Simulation summary

r²SCAN predicts that tetragonal WNi₄ in I4/m, tetragonal (+1% [100] uniaxial strain) has a calculated Eg of 0.00 eV.
PET-OMAD-S (machine-learned potential) gives rhombohedral ordered Ga₀.₅Al₀.₅BN₂ in R3m, rhombohedral a ΔHf of -0.85 eV/atom.
PET-OMAD-S+D3(BJ) (machine-learned potential) predicts that HgPSeS2 in C2/m (on the lattice of ZnPSeS2) has a lowest optical phonon frequency at Γ (imaginary shown as negative) of -35.80 cm-1.
r²SCAN predicts that monoclinic HfTaIr₂ in Pm, monoclinic has a ρ of 18.08 g/cm³, a mean NN distance of 2.663 Å, a lattice constant a of 3.072 Å, a lattice parameter b of 4.374 Å, a c lattice constant of 5.290 Å and an interaxial angle β in the conventional cell of 106.0 degrees.